DFT results

## Ta2NiRh in #139
DFT-r2SCAN results
real relative permittivity (n² − k²) at 633 nm: -8.5
ε2 at 633 nm: 30